- Sc4GaN5 [Immm]: r2SCAN formation energy -1.76 eV per atom
- KNaAl2Po3Te [C2, No. 5]: PET-MAD-S 1.6 (machine-learned potential) formation energy -0.72 eV per atom
- Sc3InS [Pm-3m, No. 221]: PET-MAD-S 1.6 (machine-learned potential) formation energy -1.03 eV per atom
- Sn3Se4Te2 [P-3m1]: LDA (remark: doubtful: it relaxed to a cell whose proportions differ from the given one's by over 8%) formation energy -0.25 eV per atom
- CsBa2F5 [I4/mmm]: r2SCAN+rVV10+SOC formation energy -3.74 eV per atom
- Y6Ru4AgAu [I4/mmm]: LDA (remark: doubtful: it includes the strain energy of another functional's geometry) formation energy -0.42 eV per atom
- Ba3Ti2Se6 [I4/mmm]: PBEsol formation energy -1.62 eV per atom
- Ru2CuAl [P4/mmm]: HSE06 (remark: doubtful: it includes the strain energy of another functional's geometry) formation energy -0.17 eV per atom
- Pb3CdTe4 [Cmmm, No. 65]: r2SCAN formation energy -0.47 eV per atom
- VAl [R-3m, No. 166]: RPA@r2SCAN formation energy -0.08 eV per atom
- Li2InAsS4 [I-42m, No. 121]: PBEsol formation energy -0.61 eV per atom
- LiAu5Al [P4/mmm, No. 123]: LDA (remark: doubtful: it includes the strain energy of another functional's geometry) formation energy -0.33 eV per atom